Computed values

compound, symmetry, system, theory, remark, result
gaseous Mo(C2H5)Cl3, -, -, ωB97M-V//ωB97X-D3(BJ), "the singlet is spin-contaminated, so the true gap may be twice this", ES − ET 40.3 kJ/mol
"amorphous multicomponent oxide with In, Ga and Zn cations in a mole ratio of 1:2:1", -, "O atom (bonded to 2 Ga and 1 Zn; 3.73 Å from the defect) at an O vacancy (charge +2; the missing O was bonded to 2 Ga and 1 Zn; nearest metals Zn at 2.2 Å, Ga at 2.3 Å, Ga at 2.6 Å, Zn at 3.3 Å and Zn at 3.5 Å)", DFT-r2SCAN, such values missed their lab check; a learned potential made the glass, ¹⁷O QCC (C_Q) 6.02 MHz; electric field gradient asymmetry parameter 0.71
a-InGaZnO4 at a low density of 5.53 g/cm³, -, "O atom (bonded to 1 In, 2 Ga and 1 Zn; 3.19 Å from the defect) at an O vacancy holding one H (charge -1; as H on metal; the missing O was bonded to 1 Ga and 3 Zn; nearest metals Zn at 2.0 Å, Ga at 2.2 Å, Zn at 2.5 Å, Zn at 2.5 Å and Zn at 2.7 Å)", HSE06 on r2SCAN geometries, "such values missed their lab check; a learned potential made the glass; it may ionize in a larger cell; metals trap two of the electrons, and in HSE06 such forms are almost never as stable as charge +1", ¹⁷O QCC (C_Q) -2.17 MHz
hafnium phosphide Hf2P, "Pnnm, No. 58", -, RPBE//rev-vdW-DF2, not checked against measurements, E_f (from solid Hf and black phosphorus) -0.98 eV atom⁻¹
4-formula-unit SrTiO3 perovskite supercell with 1 Hf substituted for Ti, -, "(111) film at 0% biaxial strain, space group P1, pseudocubic axes a ≤ b ≤ c, single domain at 0 K and fixed strain", r2SCAN+rVV10 with PBEsol's Born charges and ε∞, "this method missed its lab check; for one orientation of the dopants; the cell is polar, so this may be a frozen ferroelectric's response; omits the quantum motion that keeps real SrTiO3 non-polar", smallest principal value of the zero-frequency dielectric tensor 50.4; intermediate principal static relative permittivity 124; largest eigenvalue of the static dielectric tensor 183
interstitial O in amorphous In-Ga oxide (In:Ga = 1:2), -, "charge -2, as an oxide ion, with O bonded to Ga at 1.85 Å, Ga at 1.89 Å, In at 2.22 Å", DFT-r2SCAN, a learned potential made the glass, harmonic wavenumber of the highest localised defect vibration (host immobilised) 677 cm⁻¹; AIM charge q(O) of that atom -1.33 e
gas-phase ion-pair formation e⁻ + Ag(MeCp) → Ag⁺ + MeCp⁻ + e⁻, -, -, r2SCAN-D4//ωB97X-D3(BJ), not checked against measurements, 0 K thermochemical limit for the reaction 7.66 eV
surface reaction TaNCl2(a) → TaNCl(a) + Cl(a) on the N termination of ε-TaN(10-11), -, -, RPBE//rev-vdW-DF2, "no saddle, as the path falls straight to the products", peak energy of the proposed reaction pathway with respect to the adsorbed reactant 0.43 eV
dissociation step *CNCNC → *CNC + *CN on the (111) facet of Ni, -, -, rev-vdW-DF2, not checked against measurements, energy of reaction with all species adsorbed separately -0.11 eV
CoSi (cobalt monosilicide), "P213, No. 198", "O interstitial, ground-state configuration, O adjacent to 2 Si and 2 Co", DFT-r2SCAN, -, q_Bader(O) -1.56 e; oxygen atomic volume V from Bader partitioning 8.4 Å³
L12 NbZn3, -, -, r2SCAN+SOC, not checked against measurements, ρλ at constant λ 15.0 ×10⁻¹⁶ Ω m²
fcc Ir, Fm-3m, Sn on Ir's site, DFT-PBEsol, this method missed its lab check, "hydrostatic strain-induced shift in formation energy at ΔV/V = -1.5% 173 meV; hydrostatic strain-induced shift in formation energy at ΔV/V = +1.5% -172 meV; change in defect formation energy at -2% biaxial strain in the (111) plane 323 meV; change in defect formation energy at +2% biaxial strain in the (111) plane -366 meV; strain-induced shift in formation energy, uniaxial stress along [100], ε = -1% 46 meV; strain-induced shift in formation energy, uniaxial stress along [100], ε = +1% -54 meV"
"AlH3(NMe3) adsorbed on Ru(0001), with a full layer of H in fcc hollows", -, molecularly adsorbed at 0.99 per nm², r2SCAN+rVV10, -, "slab deformation energy 1.55 eV; adsorbate contribution to the deformation energy 0.90 eV; adsorbate-slab interaction energy, excluding deformation energies -3.89 eV; Ec^nl contribution to E_ads -0.53 eV"
CH3 adsorption on Si(100)-2×1 with a single H on each atom of every dimer, -, molecularly adsorbed at 0.85 per nm², r2SCAN+rVV10, "at best metastable, as a reacted form is lower in r2SCAN+rVV10; a bond of the surface opens; some Bader basins are ill defined", sum of the net atomic Bader charges over the adsorbate -0.69 e
a-WO3 surface (4.1 OH nm⁻²) representing the native oxide of tungsten, -, "reaction [C4H9O3P]H* + Ru(EtCp)2 → [C4H9O3P]Ru(EtCp)* + EtCpH (Ru(EtCp)2 = bis(ethylcyclopentadienyl)ruthenium) at a full inhibitor layer of butylphosphonic acid (bound by BuPO3H2 + OH* → PC4H10O3* + H2O; 1.4 per nm²), 1.46 nm² supercell", rev-vdW-DF2//r2SCAN+rVV10, "not checked against measurements; may be too low, as electrons probably enter the slab's coarsely sampled conduction band; one patch of a glass that a learned potential made", ETS − E(separated reactants) 1.60 eV; ΔE_rxn (separated reactants → adsorbed products) 0.70 eV; reaction energy from the separated reactants to the separated products 1.73 eV
tetragonal (P42/nmc) HfO2 with Y on 6.25% of the cation sites and compensating vacancies on 1.56% of the O sites, -, "clamped to the polar phase's (111) plane at -3% biaxial strain, in its own lowest orientation, one quasi-random Hf30Y2O63 cell", r2SCAN+rVV10, "not checked against measurements; the tetragonal cell is distorted, and is tetragonal only on average", "min(apc, bpc, cpc) 5.102 Å; intermediate axis length of the pseudocubic unit cell 5.121 Å; pseudocubic long-axis length 5.251 Å"
"freestanding (011)-oriented HfO2 thin film 8 cation layers thick, cut from the ferroelectric orthorhombic Pca2_1 phase", -, "peroxide-type oxygen adsorption on both sides, 3 O per side per 37 Å² cell, polar c-axis", r2SCAN+rVV10, not checked against measurements, "effective co-ordination number of cation layer 1, counting inwards from the face with positive bound polarisation charge 6.9; effective co-ordination number of cation layer 2, counting inwards from the face with positive bound polarisation charge 6.9; effective co-ordination number of cation layer 3, counting inwards from the face with positive bound polarisation charge 6.4; effective co-ordination number of cation layer 4, counting inwards from the face with positive bound polarisation charge 6.5; effective co-ordination number of cation layer 5, counting inwards from the face with positive bound polarisation charge 6.4; effective co-ordination number of cation layer 6, counting inwards from the face with positive bound polarisation charge 6.4"
"hydroxylated α-Al2O3(0001), with 15.3 bridging OH per nm²", -, "C atom (in C13H17HfO; bonded to 3 H and C; C-C 1.49 Å) of the adsorbed product of the step O-H* + Hf(MeCp)2Me(OMe) → O-Hf(MeCp)2(OMe)* + CH4, coverage 0.73 per nm²", PBEsol ΔSCF on r2SCAN+rVV10 geometries, "its lab check passed, but had no case like this; the product may have lower forms", binding energy Eb of the carbon 1s level with respect to the vacuum level of the surface without adsorbates (calibrated to one measured line) 288.51 eV
"tetragonal (P42/nmc) Hf0.5Zr0.5O2 with La on 6.25% of the cation sites, Ti on 3.12% of the cation sites and compensating vacancies on 1.56% of the O sites", -, "stress-free, one quasi-random Zr15Hf14La2TiO63 cell", r2SCAN+rVV10, -, average volume per cation 33.93 Å³
Te(SiMe3)2 adsorbed on α-cristobalite SiO2(101) with 4.9 single silanols per nm², -, molecularly adsorbed at 0.61 per nm², r2SCAN+rVV10, -, "slab deformation energy 0.12 eV; adsorbate contribution to the deformation energy 0.02 eV; adsorbate-slab interaction energy, excluding deformation energies -1.00 eV; Ec^nl contribution to E_ads -0.49 eV"
clean NiSi(010) slab (Miller indices referred to the Pnma cell with b shortest), -, "Ga atom (bonded to 3 C, and to 2 Ni of the surface) of intact adsorbed GaEt3, adsorption density 0.89 nm⁻²", RPBE ΔSCF on r2SCAN+rVV10 geometries, "not checked against measurements; the thin slab distorts; the surface is metastable, as it has a lower form; partly dissociated, with a bond stretched by over 18%; at best metastable, as a reacted form is lower", "core-level Ga 2p3/2 binding-energy shift (relative to Ga bonded to 3 C in gaseous GaEt3, after adding the adsorbate-free surface's work function) -1.91 eV"
decomposition of SiCl3CH3* into CH3* + SiCl3* on the Si-terminated (021) facet of TiSi2 in the C49 structure (cell axes a < c < b), -, -, harmonic transition-state theory on r2SCAN+rVV10//rev-vdW-DF2, the same calculation in rev-vdW-DF2 missed its lab check on barriers, "log10(kf/s⁻¹) at 200 °C -7.4; log10(kf/s⁻¹) at 300 °C -4.0; log10(kf/s⁻¹) at 400 °C -1.6; common logarithm of the rate constant of the back reaction in s⁻¹ per site, at 300 °C and unit coverages -10.9; log10 of the probability of reaction per surface impingement from the gas at 300 °C -17.0"
gas-phase dissociative ionization e⁻ + Si(OH)2(OEt)2 → Si(OH)(OEt)2 + OH⁺ + 2 e⁻, -, -, B2GP-PLYP-D3(BJ)//ωB97X-D3(BJ), not checked against measurements, 0 K thermochemical limit for the reaction 18.76 eV
atomic Ti adlayer on Si-terminated TiSi(210) (b < c < a), -, surface cell area 0.97 nm², rev-vdW-DF2, -, "WF at 1.0 per nm² 3.89 eV; adsorbate Bader charge, averaged over the adlayer, at 1.0 adsorbates/nm² 0.67 e; WF at 16.4 per nm² 3.77 eV; adsorbate Bader charge, averaged over the adlayer, at 16.4 adsorbates/nm² 0.21 e"